Simulation summary

zircon-type LuVO4, temperature: 300, grain: 20, mass of: Lu, mass: 45.0; Boltzmann equation in the hybrid HSE06, with Lu's mass set to 45; coherence fraction κC/κL at 300 K (HSE06 phonon BTE, one element's mass changed) 6.22 %; four-phonon scattering fraction for heat-carrying phonons at 300 K (BTE, HSE06, one element's mass changed) 8.8 %; Λ50% of κL accumulation (300 K, BTE, HSE06, one element's mass changed) 17.1 nm; lattice thermal conductivity along the a axis at 300 K from the Boltzmann transport equation using HSE06, with the mass of one element altered 8.42 W/m·K; b-axis lattice thermal conductivity κ_lat at 300 K with mass substitution on one element (HSE06, phonon BTE) 8.42 W/m·K; c-axis κL at 300 K (HSE06, phonon BTE, one element's mass modified) 10.97 W/m·K
BaGa(BO3)F2 (P6_3/m), temperature: 300, mass of: Ba, mass: 23.0; Boltzmann equation in the hybrid HSE06, with Ba's mass set to 23; coherence fraction κC/κL at 300 K (HSE06 phonon BTE, one element's mass changed) 14.19 %; four-phonon scattering fraction for heat-carrying phonons at 300 K (BTE, HSE06, one element's mass changed) 11.8 %; Λ50% of κL accumulation (300 K, BTE, HSE06, one element's mass changed) 14.4 nm; lattice thermal conductivity along the a axis at 300 K from the Boltzmann transport equation using HSE06, with the mass of one element altered 2.21 W/m·K; b-axis lattice thermal conductivity κ_lat at 300 K with mass substitution on one element (HSE06, phonon BTE) 2.21 W/m·K; c-axis κL at 300 K (HSE06, phonon BTE, one element's mass modified) 2.10 W/m·K
Sn2GeO6 (P4_2/mnm), temperature: 300, mass of: Ge, mass: 47.9; Boltzmann equation in the hybrid HSE06, with Ge's mass set to 47.9; coherence fraction κC/κL at 300 K (HSE06 phonon BTE, one element's mass changed) 1.44 %; four-phonon scattering fraction for heat-carrying phonons at 300 K (BTE, HSE06, one element's mass changed) 2.8 %; Λ50% of κL accumulation (300 K, BTE, HSE06, one element's mass changed) 95.5 nm; lattice thermal conductivity along the a axis at 300 K from the Boltzmann transport equation using HSE06, with the mass of one element altered 27.03 W/m·K; b-axis lattice thermal conductivity κ_lat at 300 K with mass substitution on one element (HSE06, phonon BTE) 27.03 W/m·K; c-axis κL at 300 K (HSE06, phonon BTE, one element's mass modified) 31.74 W/m·K
Sc4In2O9 (P-3c1), temperature: 300, mass of: In, mass: 45.0; Boltzmann equation in the hybrid HSE06, with In's mass set to 45; coherence fraction κC/κL at 300 K (HSE06 phonon BTE, one element's mass changed) 7.00 %; four-phonon scattering fraction for heat-carrying phonons at 300 K (BTE, HSE06, one element's mass changed) 4.0 %; Λ50% of κL accumulation (300 K, BTE, HSE06, one element's mass changed) 54.8 nm; lattice thermal conductivity along the a axis at 300 K from the Boltzmann transport equation using HSE06, with the mass of one element altered 13.44 W/m·K; b-axis lattice thermal conductivity κ_lat at 300 K with mass substitution on one element (HSE06, phonon BTE) 13.44 W/m·K; c-axis κL at 300 K (HSE06, phonon BTE, one element's mass modified) 13.64 W/m·K
cubic double perovskite Ba2MgWO6, temperature: 300, mass of: Mg, mass: 65.4; Boltzmann equation in the hybrid HSE06, with Mg's mass set to 65.4; coherence fraction κC/κL at 300 K (HSE06 phonon BTE, one element's mass changed) 4.73 %; four-phonon scattering fraction for heat-carrying phonons at 300 K (BTE, HSE06, one element's mass changed) 7.8 %; Λ50% of κL accumulation (300 K, BTE, HSE06, one element's mass changed) 20.4 nm; lattice thermal conductivity along the a axis at 300 K from the Boltzmann transport equation using HSE06, with the mass of one element altered 5.88 W/m·K; b-axis lattice thermal conductivity κ_lat at 300 K with mass substitution on one element (HSE06, phonon BTE) 5.88 W/m·K; c-axis κL at 300 K (HSE06, phonon BTE, one element's mass modified) 5.88 W/m·K
Ag2CdGeTe4 (I-4), temperature: 300, mass of: Cd, mass: 200.6; Boltzmann equation in the hybrid HSE06, with Cd's mass set to 200.6; coherence fraction κC/κL at 300 K (HSE06 phonon BTE, one element's mass changed) 6.00 %; four-phonon scattering fraction for heat-carrying phonons at 300 K (BTE, HSE06, one element's mass changed) 24.0 %; Λ50% of κL accumulation (300 K, BTE, HSE06, one element's mass changed) 89.3 nm; lattice thermal conductivity along the a axis at 300 K from the Boltzmann transport equation using HSE06, with the mass of one element altered 1.25 W/m·K; b-axis lattice thermal conductivity κ_lat at 300 K with mass substitution on one element (HSE06, phonon BTE) 1.25 W/m·K; c-axis κL at 300 K (HSE06, phonon BTE, one element's mass modified) 1.29 W/m·K
AcN (P63mc), temperature: 300, mass of: N, mass: 111.0; Boltzmann equation in the hybrid HSE06, with N's mass set to 111; coherence fraction κC/κL at 300 K (HSE06 phonon BTE, one element's mass changed) 0.58 %; four-phonon scattering fraction for heat-carrying phonons at 300 K (BTE, HSE06, one element's mass changed) 4.2 %; Λ50% of κL accumulation (300 K, BTE, HSE06, one element's mass changed) 30.7 nm; lattice thermal conductivity along the a axis at 300 K from the Boltzmann transport equation using HSE06, with the mass of one element altered 9.77 W/m·K; b-axis lattice thermal conductivity κ_lat at 300 K with mass substitution on one element (HSE06, phonon BTE) 9.77 W/m·K; c-axis κL at 300 K (HSE06, phonon BTE, one element's mass modified) 11.79 W/m·K
Ti3GeO8 (P2/m), temperature: 300, grain: 20, mass of: Ge, mass: 47.9; Boltzmann equation in the hybrid HSE06, with Ge's mass set to 47.9; coherence fraction κC/κL at 300 K (HSE06 phonon BTE, one element's mass changed) 19.88 %; four-phonon scattering fraction for heat-carrying phonons at 300 K (BTE, HSE06, one element's mass changed) 19.9 %; Λ50% of κL accumulation (300 K, BTE, HSE06, one element's mass changed) 5.7 nm; lattice thermal conductivity along the a axis at 300 K from the Boltzmann transport equation using HSE06, with the mass of one element altered 3.78 W/m·K; b-axis lattice thermal conductivity κ_lat at 300 K with mass substitution on one element (HSE06, phonon BTE) 8.16 W/m·K; c-axis κL at 300 K (HSE06, phonon BTE, one element's mass modified) 4.46 W/m·K